{"formula": "InHgEu2", "sg": "Fm-3m, No. 225", "xc": "DFT (PBE)", "net magnetic moment μ [μB/atom]": 3.48}
{"formula": "CrVO4-type PVO4", "sg": "Cmcm, No. 63", "case": "AFM stacking of FM (001) layers", "xc": "DFT-LDA", "net magnetic moment μ [μB/atom]": 0.00}